the Bethe-Salpeter equation (on r2SCAN's bands) predicts that Sn2NaF5 (space group Ccce, no. 68) has a binding energy of the lowest singlet exciton by the Bethe-Salpeter equation of 0.870 eV, a height of the first bright exciton above the lowest singlet of 0.000 meV, a total oscillator strength of the first bright exciton of 5.33 per nm³, a best-polarised oscillator strength of the first bright exciton of 16.0 per nm³ and a height of the lowest singlet exciton above the lowest triplet of 545.2 meV. an independent-particle absorption spectrum (r2SCAN, shifted to HSE06's gap) gives Ni3Ta2Se8 (space group Pbam, no. 55) an electronic permittivity by independent particles of 13.71, a long-wave birefringence by independent particles of 0.154, a long-wave refractive index by independent particles of 3.70, a spread of the onset of absorption between polarisations of 0.06 eV and a computed height of the onset of absorption above the band gap of 0.35 eV. r2SCAN+rVV10 predicts that NaP5 (space group P21/m) has a magnetic moment of 0.00 μB/atom. PBEsol, at 300 K with vibrations predicts that Ru2AcSi2 (space group I4/mmm, no. 139) has a volume at 300 K with vibrations by PBEsol of 18.45 Å³ per atom. HSE06 predicts that 3R-AlCuO2 has a magnetic moment of 0.00 μB/atom. PBEsol, quasi-harmonic to first order gives ordered Ga0.25Al0.75 (space group Pm-3m, no. 221) a mean linear thermal expansion at 300 K by PBEsol of 24.6 10⁻⁶/K and a mean Grüneisen parameter at 300 K by PBEsol of 2.20. r2SCAN+rVV10 predicts that ZrPbCl2 (space group P-6m2, no. 187) has a volume of 26.2 Å³/atom. r2SCAN+rVV10 gives Zr4Cs3Se8 (space group Pm, no. 6) a ratio of the middle to the lowest plasma frequency of 6.4. r²SCAN gives ReLiN2 (space group P63/mmc, no. 194) (temperature: 300) a lattice thermal conductivity in its best direction at 300 K by the Boltzmann equation in r2SCAN of 76.46 W/(m K), a lattice thermal conductivity in r2SCAN at 300 K in the worst direction of 11.96 W/(m K), a ratio of the lattice thermal conductivity in r2SCAN at 300 K in the best direction to that in the worst of 6.4, a mean lattice thermal conductivity with one isotope of each element at 300 K by the Boltzmann equation in r2SCAN of 57.30 W/(m K), a mean width of the phonons, as a share of their frequency, in r2SCAN at 300 K of 1.2 % and a share of the heat-carrying phonons' scattering that is by four-phonon collisions at 300 K by the Boltzmann equation in r2SCAN of 7 %. HSE06 gives Ti3CaBa2O9 (space group Pmm2, no. 25) a computed least direct gap of 4.00 eV. BEEF-vdW predicts that CoReP (space group Pnma, no. 62) has a density of 12.80 g/cm³ and a states at Fermi level of 0.96 per eV per atom. r2SCAN, of the electrons alone, at long wavelengths gives TaPmO4 (space group C2/c, no. 15) a refractive index of 2.071 and a birefringence of 0.106. r²SCAN gives Ta3YS6 (space group R32, no. 155) a density of 6.87 g/cm³, an energy above competing phases of -39 meV/atom and a cohesive energy of 6.12 eV/atom. PBEsol predicts that RuO2 (space group P42/mnm) has a resistivity at 300 K of 40.8 μΩ cm. Measurements on it find a resistivity of 40 μΩ cm (298 K). r²SCAN gives rhombohedral NaAsF6 (space group R-3, no. 148) a static dielectric constant of 3.6. r2SCAN+rVV10 predicts that LiAgTe (space group Pnma) has a volume of 22.2 Å³/atom.